ThGeSe in I4/mmm, tetragonal; DFT-r2SCAN; modulus of the germanium nuclear quadrupole coupling e²Qq/h: 98.9 MHz; highest nuclear quadrupole resonance frequency of germanium: 16.0 MHz; zz component of the Se electric-field-gradient tensor in its principal axis system: -4.15 ×10²¹ V/m²; asymmetry parameter of the electric field gradient at Se: 0.00
Ag2NaBr2Cl in Cmc2_1, orthorhombic; r²SCAN+rVV10; modulus of the chlorine nuclear quadrupole coupling e²Qq/h: 8.81 MHz; highest nuclear quadrupole resonance frequency of chlorine: 5.04 MHz
LiBrO4·3H2O in P63mc; r²SCAN+rVV10; modulus of the hydrogen nuclear quadrupole coupling e²Qq/h: 0.270 MHz; highest nuclear quadrupole resonance frequency of hydrogen: 0.211 MHz; zz component of the Br electric-field-gradient tensor in its principal axis system: -0.51 ×10²¹ V/m²; asymmetry parameter of the electric field gradient at Br: 0.00; modulus of the bromine nuclear quadrupole coupling e²Qq/h: 3.79 MHz; highest nuclear quadrupole resonance frequency of bromine: 1.89 MHz
VCr2S4 in C2/m, monoclinic; DFT-r2SCAN; modulus of the vanadium nuclear quadrupole coupling e²Qq/h: 1.62 MHz; highest nuclear quadrupole resonance frequency of vanadium: 0.312 MHz